First-principles data

Cu1 Hf4 Rh1 (#123)
functional: DFT-HSE06
volume: 19 Å³/atom

Nb2 Se5 (#12)
functional: DFT-PBEsol
volume: 33 Å³/atom

LiMgLaPd2 (I-4m2), +0.8% uniaxial strain along [100]
functional: PET-OMAD-S (machine-learned potential)
volume: 20 Å³/atom

Al2 Cu3 Mo1 (#123)
functional: DFT-r2SCAN
volume: 13 Å³/atom

Cu4TiTe2S2 (Fmm2)
functional: PET-OMAD-S (machine-learned potential)
volume: 20 Å³/atom

BeAlB (F-43m)
functional: SevenNet-l3i5 (machine-learned potential)
volume: 10 Å³/atom

Ba1 Se3 Si1 (#12)
functional: MACE-MPA-0+D3(BJ) (machine-learned potential)
volume: 29 Å³/atom

SrAu2Al (R-3m)
functional: DFT (LDA)
volume: 23 Å³/atom